DFT results

Crystal	Space group	System	Theory	Work function Φ [eV]
tetragonal ZrPdAg intermetallic	#107	(100) surface, 8.7 Å film	GGA-PBEsol	4.1
hexagonal LaAu2In intermetallic	#194	(11-20) surface, 12.0 Å film	HSE	3.7
monoclinic zirconium titanium telluride ZrTiTe3	#11	(100) surface, 13.5 Å film	r2SCAN+SOC	5.0
tetragonal Ti2Nb2CN3	#123	(110) surface, 4.3 Å film	r²SCAN	3.0